* beta-MoB2 in R-3m: rev-vdW-DF2 (remark: not checked against measurements) formation enthalpy at 298 K including harmonic vibrational contributions -0.453 eV/atom
* Ti5Si3 in P63/mcm: optB88-vdW//rev-vdW-DF2 formation enthalpy at 298 K including harmonic vibrational contributions -0.711 eV/atom
* L12 Pt3Zn: r2SCAN+rVV10//rev-vdW-DF2 (remark: not checked against measurements) formation enthalpy at 298 K including harmonic vibrational contributions -0.360 eV/atom
* Pd3P in Pnma: optB88-vdW//rev-vdW-DF2 (remark: not checked against measurements; counts from a falsely ferromagnetic state of an element) enthalpy of formation at 298 K from solid Pd and black phosphorus (harmonic approximation) -0.428 eV/atom
* A15 Mo3Al in Pm-3n: r2SCAN+rVV10//rev-vdW-DF2 formation enthalpy at 298 K including harmonic vibrational contributions -0.252 eV/atom